Computed values

cubic rhodium in Fm-3m, under isotropic tensile stress
functional: r2SCAN
remark: run without spin, though a magnetic state lies lower at the highest stress
d(Rh–Rh) of the most stretched bond at a mean linear strain of 0%: 2.687 Å
d(Rh–Rh) of the most stretched bond at a mean linear strain of 0.8%: 2.709 Å
d(Rh–Rh) of the most stretched bond at a mean linear strain of 2%: 2.741 Å
d(Rh–Rh) of the most stretched bond at a mean linear strain of 4%: 2.795 Å
d(Rh–Rh) of the most stretched bond at a mean linear strain of 6%: 2.848 Å
d(Rh–Rh) of the most stretched bond at a mean linear strain of 8%: 2.902 Å